Simulation summary

compound, space group, system, method, remark, result
amorphous Al2O3 with 7.2×10¹⁴ OH/cm², -, "reaction O-H* + TiCl4 → O-TiCl3* + HCl (first ligand exchange), 1.11 nm² cell", ωB97M-V//r2SCAN+rVV10, not checked against measurements; one patch of a glass that a learned potential made; other bonds change too, "energy of the separated products relative to the separated reactants -1.12 eV; product-complex energy relative to the separated reactants (products adsorbed, not yet desorbed) -1.30 eV; desorption energy of the gas-phase product 0.19 eV"
interstitial O in amorphous InGaZnO4 (cooled at 3 K/ps), -, "at a site where it rests at charge 0 as a peroxide ion, with O bonded to Zn at 2.08 Å, Ga at 2.20 Å, Zn at 2.21 Å, and O bonded to Ga at 1.93 Å, In at 2.20 Å", HSE06 (relaxed in HSE06), "a learned potential made the glass; not checked against measurements, and a related check on crystals missed; the RPA puts such levels lower in energy; one site in one model; includes a lasting rearrangement of the glass", trap depth Ec − Et (0/2−) 1.09 eV
ZrSiO4, I41/amd, interstitial Pd, HSE06, a further charge may be stable; a lower state may be missing; this method missed its lab check, maximum stable charge state 4 e
hexagonal La2O3, No. 164, "complex of zirconium incorporated on the lanthanum sublattice and fluorine incorporated on the oxygen sublattice, charge 0, on the O site with 6 La at 2.73 Å", r²SCAN, such values missed their lab check, initial-state O 1s core-level binding energy shift relative to the pristine crystal for an atom 2.0 Å from the defect center 0.33 eV; initial-state O 1s core-level binding energy shift relative to the pristine crystal for an atom 2.1 Å from the defect center 0.10 eV; initial-state O 1s core-level binding energy shift relative to the pristine crystal for an atom 2.5 Å from the defect center 0.40 eV; initial-state O 1s core-level binding energy shift relative to the pristine crystal for an atom 3.3 Å from the defect center 0.01 eV; initial-state O 1s core-level binding energy shift relative to the pristine crystal for an atom 3.4 Å from the defect center 0.13 eV; initial-state O 1s core-level binding energy shift relative to the pristine crystal for an atom 3.5 Å from the defect center -0.14 eV